Q: What does r2SCAN give for Sc4CuZn2Ga [R-3m]?
A: The colour CIELAB (L*) is 74, the colour CIELAB (a*) is 2, the colour CIELAB (b*) is 2 and the colour CIELAB (C*) is 3.

Task: estimate the r2SCAN+rVV10 result for K₃RbS₂ [#26].
Answer: hole mass (along a) 1.9 m_e, hole mass (along c) 6.9 m_e and hole mass (along b) 17 m_e

Task: estimate the HSE06 result for GaNiLa₃S₇ [#173].
Answer: calculated least direct gap 3.06 eV

Task: estimate the r2SCAN shifted to the HSE06 gap result for tetragonal dysprosium niobate.
Answer: refractive index at long wavelengths 2.09, electronic permittivity 4.37, refractive index at 589 nm 2.13, birefringence at long wavelengths 0.083, birefringence at 589 nm 0.090 and Abbe number 38